Computed values

Within r²SCAN+D4, cubic carbon tetrachloride in I-43m is found to have a heat of formation of -0.28 eV atom⁻¹. rhombohedral Tl3WO3F3 in R3 was studied in r2SCAN, where its heat of formation equals -2.08 eV atom⁻¹. Within r²SCAN+rVV10, orthorhombic LiCe2N3 in Immm is found to have a heat of formation of -1.36 eV atom⁻¹. orthorhombic AgBiSbAs5P8 in Pnma was studied in r2SCAN, where its heat of formation equals -0.01 eV atom⁻¹. orthorhombic Pd3S in Cmcm was studied in r²SCAN+rVV10, where its heat of formation equals -0.27 eV atom⁻¹. triclinic PbHg2SeS2 in P1 was studied in HSE06+D3, where its heat of formation equals -0.34 eV atom⁻¹. monoclinic YP12I3 in P2_1/m was studied in r²SCAN+rVV10, where its heat of formation equals -0.38 eV atom⁻¹. tetragonal Y2MgGe2 in P4/mbm was studied in r2SCAN, where its heat of formation equals -0.88 eV atom⁻¹. Within r2SCAN, monoclinic KCaBO3 in C2/m is found to have a heat of formation of -2.77 eV atom⁻¹. Within r²SCAN+D4, monoclinic Li2AuTiN3 in C2/m is found to have a heat of formation of -0.86 eV atom⁻¹. Within r2SCAN, orthorhombic Sr4AlGe3 in Pmm2 is found to have a heat of formation of -0.63 eV atom⁻¹. trigonal YThCCl2 in P3m1 was studied in r²SCAN+rVV10, where its heat of formation equals -1.74 eV atom⁻¹. tetragonal BaAg2GeSi in I4mm was studied in r2SCAN, where its heat of formation equals -0.31 eV atom⁻¹. Within r²SCAN+rVV10, tetragonal Li4SrN2 in I4_1/amd is found to have a heat of formation of -0.55 eV atom⁻¹. Within r2SCAN, cubic RbCdSb in P2_13 is found to have a heat of formation of -0.46 eV atom⁻¹. orthorhombic Ba2Al2GeSi in Pmm2 was studied in rev-vdW-DF2, where its heat of formation equals -0.49 eV atom⁻¹. monoclinic niobium oxide dichloride in C2 was studied in rev-vdW-DF2, where its heat of formation equals -1.99 eV atom⁻¹. Measurements on it find a formation enthalpy of -185 kcal/mol (298 K). hexagonal La2PdAs2 in P6_3/mmc was studied in r²SCAN+rVV10, where its heat of formation equals -1.57 eV atom⁻¹. monoclinic Li3AgCr2O8 in C2 was studied in r2SCAN, where its heat of formation equals -1.87 eV atom⁻¹. rhombohedral MgFeO3 in R3 was studied in r²SCAN+U, where its heat of formation equals -1.98 eV atom⁻¹. monoclinic aluminum arsenate in P2/c was studied in r2SCAN, where its heat of formation equals -2.14 eV atom⁻¹. In the lab, AlAsO4 (P3121) shows a formation enthalpy of -1431.1 kJ/mol, or -2.4721 eV/atom (298.15 K). hexagonal TiMoN2 in P6_3/mmc was studied in r2SCAN, where its heat of formation equals -1.04 eV atom⁻¹. tetragonal CaZrN2 in I4_1/amd was studied in r2SCAN, where its heat of formation equals -1.68 eV atom⁻¹. Within r2SCAN, tetragonal BaPtCdIn2 in I4mm is found to have a heat of formation of -0.60 eV atom⁻¹.